r2SCAN+rVV10 predicts that Cs3Sb2Br9 (caesium antimony bromide) (P-3m1) has a modulus of rigidity (G) of 9 GPa and a Young's modulus of 22 GPa.

r2SCAN+rVV10 predicts that Sc5SbS4 (Immm) has a modulus of rigidity (G) of 56 GPa and a Young's modulus of 140 GPa.